{"compound": "elementary step TaCl5* → TaCl4* + Cl* on the N-terminated (10-11) surface of ε-phase TaN", "method": "optB88-vdW//rev-vdW-DF2", "remark": "the same calculation in rev-vdW-DF2 missed its lab check; it probably has a faster way to split", "intrinsic activation energy of the surface step, from the adsorbed reactant [eV]": 0.01, "E_TS − E(gas-phase reactant) [eV]": -4.23}
{"compound": "the gas-phase reaction TaCl5 + SiH4 → TaHCl4 + SiH3Cl", "method": "ωB97M(2)//PBE0-D3(BJ)", "remark": "not checked against measurements", "molar enthalpy of reaction, Δ_rH_m, at 298 K [kJ mol⁻¹]": 37.1}
{"compound": "all-amorphous Al2O3-on-InGaZn4O7 stack", "system": "Zn atom (bonded to 3 O at 1.86 to 1.93 Å; 3.3 Å from the defect's centre; 1.6 Å into the amorphous InGaZn4O7 from the interface) at an O vacancy with 2 N in place of 2 O beside it (charge 0; 1.3 Å into the amorphous Al2O3 from the interface) in a stack", "method": "PBEsol ΔSCF on HSE06 geometries", "remark": "atoms' shifts narrowly missed their lab check; one small model of the interface; includes a wider rearrangement of the stack; atoms move off their sites", "Zn 2p XPS peak shift toward higher binding energy from the average position inside the amorphous InGaZn4O7 before the defect is introduced [eV]": 0.58, "Zn 2p binding energy shift due to initial-state effects, relative to the line averaged over the interior of the amorphous InGaZn4O7 before the defect is introduced [eV]": 0.75, "final-state term in ΔE_B(Zn 2p), taking the interior mean of the defect-free amorphous InGaZn4O7 as zero [eV]": -0.17}
{"compound": "aqueous equilibrium [CrO2Cl(OH)] + Cl⁻ + H2O + H⁺ ⇌ [CrO2Cl2(H2O)2]", "method": "LC-ωPBE-D3(BJ)/SMD//B3LYP-D4 with no outer waters and a literature proton hydration energy", "remark": "not checked against measurements, and ωB97M-V/SMD's mean absolute error on binding constants is 8.1 log units", "log10(K_eq) at T = 25 °C": -2.7}
{"compound": "gas-phase dissociative electron attachment e⁻ + BCl2(NMe3) → BCl(NMe3) + Cl⁻", "method": "PBE0-D3(BJ)//ωB97X-D3(BJ)", "remark": "not checked against measurements", "minimum energy thermochemically required for the reaction at 0 K [eV]": 1.09}
{"compound": "amorphous Al2O3 surface with OH at an areal density of 7.2 nm⁻²", "system": "O atom (bonded to H and C, and to Al of the surface) of intact adsorbed EtOH, surface concentration Γ = 0.90 nm⁻²", "method": "PBEsol ΔSCF on r²SCAN+rVV10 geometries", "remark": "not checked against measurements; one small patch, and a learned potential made the glass; the surface is metastable, as it has a lower form", "core-level O 1s binding-energy shift (relative to O bonded to H and C in gaseous EtOH) [eV]": 0.83}
{"compound": "vacancy of N in free-standing monolayer ZrNCl (β)", "method": "r²SCAN+rVV10", "remark": "a shallow level, mostly set by the cell's size; depends on the cell's size; such values missed their lab check", "(+1/0) donor level above the valence band [eV]": 1.87, "(+1/0) donor level below the conduction band [eV]": 0.32, "vacuum-aligned ε(+1/0) [eV]": -5.07}
{"compound": "hydroxylated α-cristobalite SiO2(101) (4.9 OH/nm², single silanols)", "system": "etch step (*O)3Si(CH3) + HCl(g) → (*O)2SiCl(CH3) + *OH (HCl breaking the Si-O back bond), cell area 1.63 nm²", "method": "r²SCAN+rVV10", "ΔZPE‡ (relative to the adsorbed state) [eV]": 0.06, "ZPE correction to the transition-state energy relative to the separated reactants [eV]": 0.12, "ΔZPE for reactant adsorption [eV]": 0.05, "zero-point term in the energy of reaction, referenced to the separated reactants [eV]": 0.11}
{"compound": "amorphous In-Ga-Zn oxide (In:Ga:Zn = 2:3:1)", "system": "O vacancy (charge +1; the missing O was bonded to 2 In and 1 Ga; nearest metals Ga at 1.6 Å, In at 2.5 Å, In at 2.6 Å, Zn at 2.9 Å and Ga at 2.9 Å)", "method": "r2SCAN", "remark": "not checked against measurements; a learned potential made the glass; this form is never the stable one in HSE06", "rms EPR linewidth ΔB_rms (whole pattern, In, Ga and H hyperfine structure) [mT]": 100.6, "overall ESR hyperfine broadening from In, Ga and H nuclei (standard deviation σ, single dominant nucleus excluded) [mT]": 61.5, "spin participation ratio (as a fraction of a cell of about 170 atoms)": 0.041}
{"compound": "As vacancy near the interface of Al2O3 on cation-terminated In0.5Ga0.5As(001)", "system": "4.8 Å into the In0.5Ga0.5As from interface 2, the lower cation-terminated (001) face of In0.5Ga0.5As against Al2O3, at a site bonded to 2 Ga + 2 In, Fermi level at the VBM of In0.5Ga0.5As, against grey As", "method": "r2SCAN", "remark": "one site in one model; not checked against measurements", "formation energy of the defect with charge q = +3 [eV]": 3.22, "formation energy of the defect with charge q = +2 [eV]": 3.11, "formation energy of the defect with charge q = +1 [eV]": 2.44, "formation energy of the defect with charge q = 0 [eV]": 2.91, "formation energy of the defect with charge q = -1 [eV]": 3.21}
{"compound": "TaSi2 (tantalum disilicide)", "space_group": "P6222", "system": "suspended (0001)-oriented film, 0.44 nm in thickness,, conduction along [11-20] at 300 K, 2 atomic planes thick", "method": "PBEsol + non-self-consistent spin-orbit coupling on rescaled r²SCAN geometries", "remark": "not checked against measurements", "ballistic conductance normalised to width [G₀/nm]": 3.64, "ballistic conductance per unit cross-sectional area [×10¹⁵ S/m²]": 0.647, "specific ballistic conductance (G/A) divided by its bulk value": 1.74, "conductivity ratio σ/σ_bulk assuming equal, constant relaxation times": 2.04}
{"compound": "reaction CoH* + H* → Co* + H2* on Co(0001)", "method": "RPBE//rev-vdW-DF2", "remark": "probably too high; only an estimate, as no saddle converged", "reaction barrier referenced to the separately adsorbed reactants [eV]": 0.80}